Calculated properties

La on Hf's site next to interstitial Li in monoclinic HfO2 (P21/c) (charge +1, spin 1/2, about C1 symmetry, nucleus: O with 3 Hf at 2.03 to 2.13 Å, 2.74 Å from the atom with the most spin) was studied in r2SCAN on HSE06 geometries (remark: in a test radical the isotropic part was over 25% off the all-electron value), where its a_iso(¹⁷O) equals -5.54 MHz and its anisotropic ¹⁷O hyperfine coupling constant b (A∥ = a + 2b) equals -5.03 MHz.

Within r2SCAN on HSE06 geometries, Hf on Al's site next to interstitial H in α-Al2O3 (R-3c) (charge -1, spin 1/2, about C1 symmetry, nucleus: O with 3 Al at 1.81 to 1.91 Å and 1 Hf at 2.09 Å, 2.09 Å from the atom with the most spin) (remark: in a test radical the isotropic part was over 25% off the all-electron value) is found to have an a_iso(¹⁷O) of -4.10 MHz and an anisotropic ¹⁷O hyperfine coupling constant b (A∥ = a + 2b) of -5.23 MHz.